Calculated properties

strontium mercury fluoride (SrHgF3) (space group R3c, #161) was studied in PET-MAD-S 1.6 (machine-learned potential), where its enthalpy of formation equals -2.8 eV per atom.
ordered Si1.5Ge0.5C (space group Cm, #8) (biaxially strained by -1.6% in the (001) plane) was studied in DFT-PBEsol, where its volume per atom equals 13 Å3/atom.
TbCr2Fe10 intermetallic (space group Immm, #71) was studied in DFT-PBE, where its a-axis length equals 4.661 Å, its cell length b equals 8.354 Å and its c equals 8.442 Å.
HfVN2 (space group P4/mmm) was studied in DFT-PBE (remark: doubtful), where its volume per atom equals 11 Å3/atom.
H2PbCo2As2O10 (space group C2/m, #12) was studied in PET-OMat-S (machine-learned potential), where its minimum optical phonon frequency ω_min at the Γ point (imaginary modes negative) equals 40.77 1/cm.
A two-dimensional structure of Sb2Te3 (antimony tritelluride) (biaxially strained in plane by +3%) was studied in DFT-HSE06, where its ionization potential equals 5.4 eV.
Within PET-OMat-S (machine-learned potential), YbGeP2 (space group P3m1) (remark: doubtful: the cells may differ in a second way, such as a distortion that only some of them made, so their differences needn't come from the stated change) is found to have a second-order elastic constant C11 of 78.62 GPa, a second-order elastic constant C12 of 85.07 GPa, a second-order elastic constant C13 of 6.04 GPa, a second-order elastic constant C33 of 125.1 GPa and a second-order elastic constant C44 of 15.15 GPa.
Within PET-MAD-S 1.6 (machine-learned potential), TiVCo2Si2 (space group Pmn21) (+1.5% biaxial strain in the (001) plane, other dimensions held) is found to have a strain energy of 7.089 meV per atom and an average in-plane stress (tensile positive) of 5.984 GPa.
Within PET-MAD-S 1.6+D3(BJ) (machine-learned potential), Cs2CaH2Cl2 (space group P4/mmm) is found to have a volume per atom of 33 Å3/atom.
niobium vanadium nitride (Nb2VN3) (space group P-3m1, #164) (P = 1.5 GPa) was studied in DFT-PBE, where its N(E) within ~0.2 eV of E_F equals 0.601 states/eV per atom.
Within DFT-PBEsol, strontium nickel germanide (SrNi2Ge2) (space group I4/mmm, #139) is found to have an a-axis length of 4.132 Å, a c of 10.16 Å, a ρ of 6.705 g/cm^3 and an average nearest-neighbor distance of 2.530 Å. Experiment gives it a = 4.178, c = 10.252 Å (ThCr2Si2 type, polycrystal, powder X-ray diffraction).
ZrSiO4 (zirconium orthosilicate) (space group F-43m, #216) was studied in DFT-PBE, where its computed band gap equals 4.9 eV. When ZrSiO4 (body-centred tetragonal, I41/amd) is measured, the band gap is 6.5 eV (approximate experimental value).
Within DFT-PBEsol, a two-dimensional structure of BiSbSe2Te (biaxially strained in plane by -1%) is found to have an electron affinity χ of 4.6 eV.
Within DFT-r2SCAN, NiTi (space group P21/m) (-3% biaxial strain in the (010) plane) (remark: without LO-TO splitting) is found to have a highest Γ-point phonon frequency of 273 1/cm.
Within DFT-PBEsol, NiAs-type titanium(II) sulfide (under uniaxial strain of -0.5% in the [0001] direction) is found to have a computed band gap of 0.0 eV.
NiAgIn (space group P63/mmc) was studied in PW91, where its N(E) within ~0.2 eV of E_F equals 0.528 states/eV per atom.